First-principles data

crystal	theory	remark	result
β-(AlxGa1−x)2O3 (x = 0.625)/β-Ga2O3 interface, coherently strained to (001)-oriented β-Al1.5In0.25Ga0.25O3	a dielectric-dependent hybrid + SOC	-	conduction band offset of β-Ga2O3 with respect to β-Al1.25Ga0.75O3 -1.164 eV; calculated E_g(β-Al1.25Ga0.75O3) 6.568 eV; calculated E_g(β-Ga2O3) 5.209 eV
In0.5625Al0.0625Ga0.375As/InP interface, coherently strained to (001)-oriented InP	HSE06 + SOC	-	conduction band offset of InP with respect to In0.5625Al0.0625Ga0.375As 0.272 eV; valence band offset of In0.5625Al0.0625Ga0.375As with respect to InP 0.421 eV; calculated E_g(In0.5625Al0.0625Ga0.375As) 0.691 eV; calculated E_g(InP) 1.384 eV
In0.375Ga0.625As0.375P0.125Sb0.5/In0.25Al0.5Ga0.25P0.6875Sb0.3125 interface, coherently strained to (001)-oriented InP	HSE06 + SOC	-	conduction band offset of In0.25Al0.5Ga0.25P0.6875Sb0.3125 with respect to In0.375Ga0.625As0.375P0.125Sb0.5 0.339 eV; valence band offset of In0.375Ga0.625As0.375P0.125Sb0.5 with respect to In0.25Al0.5Ga0.25P0.6875Sb0.3125 0.581 eV; calculated E_g(In0.375Ga0.625As0.375P0.125Sb0.5) 0.563 eV; calculated E_g(In0.25Al0.5Ga0.25P0.6875Sb0.3125) 1.483 eV
SrHfxGe1−xO3 (x = 0.5)/BaTiO3 interface, coherently strained to (001)-oriented SrTiO3	a dielectric-dependent hybrid + SOC	this method failed a lab check: barrier for electrons	conduction band offset of BaTiO3 with respect to SrHf0.5Ge0.5O3 -3.280 eV
CdxMg1−xTe (x = 0.5)/CdTe interface, coherently strained to (110)-oriented CdTe	HSE06 + SOC	-	conduction band offset of CdTe with respect to Cd0.5Mg0.5Te -0.449 eV; valence band offset of Cd0.5Mg0.5Te with respect to CdTe -0.322 eV; calculated E_g(Cd0.5Mg0.5Te) 2.038 eV; calculated E_g(CdTe) 1.266 eV
Y0.5Bi0.5ScO3/KNbO3 on SrTiO3(001)	a dielectric-dependent hybrid + SOC	this method failed a lab check: barrier for electrons	conduction band offset of KNbO3 with respect to Y0.5Bi0.5ScO3 -2.243 eV
Al0.5Ga0.5P0.8125Sb0.1875/GaAs on GaAs(110)	HSE06 + SOC	-	conduction band offset of GaAs with respect to Al0.5Ga0.5P0.8125Sb0.1875 -0.103 eV; valence band offset of Al0.5Ga0.5P0.8125Sb0.1875 with respect to GaAs -0.289 eV; calculated E_g(Al0.5Ga0.5P0.8125Sb0.1875) 1.697 eV; calculated E_g(GaAs) 1.304 eV
AlAs1−xSbx (x = 0.9375)/InxAl1−xSb (x = 0.25) interface, coherently strained to (001)-oriented In0.125Al0.875Sb	HSE06 + SOC	-	conduction band offset of In0.25Al0.75Sb with respect to AlAs0.0625Sb0.9375 0.147 eV; valence band offset of AlAs0.0625Sb0.9375 with respect to In0.25Al0.75Sb -0.128 eV; calculated E_g(AlAs0.0625Sb0.9375) 1.389 eV; calculated E_g(In0.25Al0.75Sb) 1.408 eV
In0.125Al0.125Ga0.75As0.375P0.625/Ge interface, coherently strained to (110)-oriented GaAs	HSE06 + SOC	this method failed a lab check: barrier for electrons	conduction band offset of Ge with respect to In0.125Al0.125Ga0.75As0.375P0.625 -0.233 eV
CaZrO3/BaxCa1−xHfO3 (x = 0.5) interface, coherently strained to (001)-oriented CaZrO3	a dielectric-dependent hybrid + SOC	this method failed a lab check: barrier for electrons	conduction band offset of Ba0.5Ca0.5HfO3 with respect to CaZrO3 -0.236 eV
β-AlGaO3/β-Ga2O3 interface, coherently strained to (001)-oriented β-AlGaO3	a dielectric-dependent hybrid + SOC	-	conduction band offset of β-Ga2O3 with respect to β-AlGaO3 -0.994 eV; calculated E_g(β-AlGaO3) 6.349 eV; calculated E_g(β-Ga2O3) 5.256 eV
LaLuxY1−xO3 (x = 0.75)/BaSnO3 interface, coherently strained to (001)-oriented BaSnO3	a dielectric-dependent hybrid + SOC	this method failed a lab check: barrier for electrons	conduction band offset of BaSnO3 with respect to LaLu0.75Y0.25O3 -4.425 eV